DFT results

Compound	Space group	Case	Functional	Result
GaCrTe3	Pnma	-	r2SCAN+rVV10	average Bader charge of Ga 0.68 e; average Bader charge of Cr 1.04 e; average Bader charge of Te -0.57 e
Ag3Sb	Pmmn	Sb-121 Mossbauer data	r²SCAN	isomer shift at Sb nuclei (InSb standard) -1.17 mm/s; Sb quadrupole coupling constant -1.20 mm/s; EFG Vzz (Sb) 2.73 ×10²¹ V/m²; asymmetry parameter of the electric field gradient at Sb 0.05
BaMn3(CO3)4	R32	-	r2SCAN+U	conduction-band density-of-states effective mass 3.1 m0; 300 K effective density of conduction-band states NC 1.4e+20 per cm³; CB1–CB2 separation within the CBM spin channel 0.09 eV; effective mass of holes 5.6 m0; valence band DOS mass 6.9 m0; effective valence band density of states (300 K) 4.5e+20 per cm³
Y2RhIrZn	Imm2	-	r²SCAN	ρλ figure of merit along the worst transport axis 21.8 ×10⁻¹⁶ Ω m²
LiTh2Si2	P4/mbm	-	r²SCAN	real part of the relative permittivity at 633 nm 6.1; dielectric loss factor ε″ at 633 nm wavelength 25
TiFeGe	I4/mmm	-	r²SCAN	unscreened free-electron (Drude) plasma energy 3.56 eV; minimum Drude plasma frequency over polarization directions 3.38 eV; ħω of the lowest plasmon 18.44 eV; total solar absorptance of an opaque surface 45 %; T_vis of a 10 nm film 24 %; hyperbolic bandwidth 0.00 eV
Hf2ZrFe3	P4/mmm	-	r²SCAN	density of states at the Fermi level with spin-orbit coupling 0.32 per eV per atom; cohesive energy Ec including the spin-orbit interaction 5.34 eV per atom
SrLa5Sn3	P6_3/mcm	-	r²SCAN	minimum lanthanum–tin bond distance d_min 3.26 Å; smallest lanthanum–lanthanum separation d_min 3.51 Å; smallest strontium–strontium separation d_min 3.51 Å
Rb2UCl6	C2/m	-	r2SCAN+U	average Bader volume of Rb 30.2 Å³; average Bader volume of U 18.7 Å³; average Bader volume of Cl 35.6 Å³
MgCo4Zn8	I4/mmm	-	r²SCAN	real part of the relative permittivity at 633 nm -1.1; dielectric loss factor ε″ at 633 nm wavelength 19
ThGa2	I4_1/amd	-	r²SCAN	small-sphere absorption in water over the 400–700 nm range 13 μm²/μm³; small-sphere absorption in water over the 700–1350 nm range 4.8 μm²/μm³
PdAuIn2	P-3m1	-	r²SCAN	mean atomic volume 21 Å³/atom
Fe5Al4	I4/mmm	-	r²SCAN	L* 76; colour parameter a* 1; CIELAB b* -1; CIELAB chroma C* 2
Tb3SbO7	Cmcm	-	r²SCAN	mh* along a 0.77 m0; hole effective mass along the b axis 3.0 m0; hole effective mass along [001] 3.5 m0
AgZn2Ga3	Fddd	-	r²SCAN	plasma frequency ωp 7.10 eV; rms band velocity at the Fermi level 11.0 ×10⁵ m/s; product of resistivity and mean free path 11.8 ×10⁻¹⁶ Ω m²; lowest Drude plasma frequency 5.74 eV; max. plasma freq. 7.77 eV; resistivity–mean free path product along the best axis 10.2 ×10⁻¹⁶ Ω m²
ordered K0.5Na0.5CeS2	Imma	-	r2SCAN+rVV10	conduction-band density-of-states effective mass 0.69 m0; 300 K effective density of conduction-band states NC 1.5e+19 per cm³; CB1–CB2 separation within the CBM spin channel 0.00 eV; energy separation to the opposite-spin conduction band minimum 0.19 eV; valence band DOS mass 16 m0; effective valence band density of states (300 K) 1.6e+21 per cm³
NiPS	Pca2_1	-	r²SCAN	density of states at the Fermi level 0.32 per eV per atom
V4CrGa4	I4/mmm	-	r²SCAN	heat of formation -0.2 eV per atom
Li4RhZrO6	C2	-	r²SCAN	EFG Vzz (Rh) -16.5 ×10²¹ V/m²; asymmetry parameter of the electric field gradient at Rh 0.02; EFG Vzz (Zr) 2.38 ×10²¹ V/m²; asymmetry parameter of the electric field gradient at Zr 0.41; modulus of the zirconium nuclear quadrupole coupling e²Qq/h 10.1 MHz; highest NQR transition frequency for Zr 2.94 MHz
SrMgAl2Ge2	P-3m1	-	r²SCAN	Al 3p orbital occupancy per atom 2.2; barycentre of the filled part of the Al 3p band referenced to the Fermi energy -4.48 eV; Ge 4s orbital occupancy per atom 1.5; barycentre of the filled part of the Ge 4s band referenced to the Fermi energy -8.71 eV; Ge 4p orbital occupancy per atom 3.4; barycentre of the filled part of the Ge 4p band referenced to the Fermi energy -3.37 eV
Ba4AuAsI2	P2/m	-	HSE	theoretical bandgap 0.0 eV
Ca2Pt7AlAs3	I-4m2	-	r²SCAN	ε2^inter(3 eV) 11; ε2^inter(5 eV) 6.9
MgAg4Sn	Cmmm	-	r²SCAN	hyperbolic bandwidth 0.00 eV; average interband dielectric loss factor ε″ over the 800–2500 nm band 24
Cu5Ga2Al	I4/mmm	-	r²SCAN	real part of the relative permittivity at 633 nm -12; dielectric loss factor ε″ at 633 nm wavelength 19
YAlSn2	P4/mmm	-	r²SCAN	EFG Vzz (Sn) 16.7 ×10²¹ V/m²; asymmetry parameter of the electric field gradient at Sn 0.46
K3ReH6	Fm-3m	-	r2SCAN shifted to the HSE06 gap	direct absorption coefficient at 589 nm 0.00 per μm; η_max of an ideal 0.5 μm thick solar cell (direct transitions only) 3.1 %
C15H12BrClN2O3	Cc	-	r2SCAN+rVV10	average Bader charge of C 0.25 e; average Bader charge of H 0.16 e; average Bader charge of O -1.21 e; average Bader charge of N -0.84 e; average Bader charge of Br -0.06 e; average Bader charge of Cl -0.26 e
CrW2O6	P3	-	r2SCAN+U	hole effective mass mh* in the (001) plane 3.0 m0; hole effective mass along [001] 4.0 m0
CsKGeTeS2	C2/m	-	r2SCAN+rVV10	EFG Vzz (Te) 66.7 ×10²¹ V/m²; asymmetry parameter of the electric field gradient at Te 0.08
Cs2RbGaBr4	Imma	-	r2SCAN+rVV10	b-axis electron effective mass 0.38 m0; me*[100] 0.67 m0; electron effective mass along c 16 m0
SrNiReO6	C2	-	r2SCAN+U	site-resolved magnetic moment (Ni) 0.97 μ_B
ZrPd2Zn3	P4mm	-	r²SCAN	plasma frequency ωp 5.21 eV; rms band velocity at the Fermi level 5.88 ×10⁵ m/s; product of resistivity and mean free path 11.6 ×10⁻¹⁶ Ω m²; lowest Drude plasma frequency 4.27 eV; max. plasma freq. 5.63 eV; resistivity–mean free path product along the best axis 9.68 ×10⁻¹⁶ Ω m²